Sb substituting for Sn (site 3 of 3) in Sn3SSe5 (P3m1) (1 in 12) was studied in PBE+D3(BJ) (remark: doubtful: the moment doesn't fit the electron count, so bands are partly filled on this k-mesh), where its net μ_spin per cell equals 0.555 μ_B and its largest single-site spin moment (m_max) equals 0.054 μ_B.
A neutral vacant Ta site in sulvanite-type copper tantalum selenide (supercell of 32 atoms) was studied in TPSS, where its net μ_spin per cell equals 1 μ_B and its largest single-site spin moment (m_max) equals 0.113 μ_B.
Within AM05, Sb substituting for Si in alpha-cristobalite SiO2 (P41212) (25% Sb) is found to have a net μ_spin per cell of 1 μ_B and a largest single-site spin moment (m_max) of 0.236 μ_B.
Within DFT-PBEsol, Pb substituting for Cr in CuCrO2 (C2/m) (1 in 8) is found to have a net μ_spin per cell of 2.001 μ_B and a largest single-site spin moment (m_max) of 2.709 μ_B.